baddeleyite-type hafnium oxide, La on the Hf site adjacent to W on the Hf site, charge -2, spin 3/2, about C1 symmetry, nucleus: Hf with 7 O at 2.03 to 2.27 Å, 3.35 Å from the atom with the most spin
functional: DD-PBE0 on HSE06 geometries
remark: hardly checked against measurements for such a metal; the isotropic part lacks core polarization
¹⁷⁷Hf isotropic hyperfine parameter a_iso: 5.86 MHz
¹⁷⁷Hf dipolar HFC A_dip (A∥ = A_iso + 2A_dip): -0.22 MHz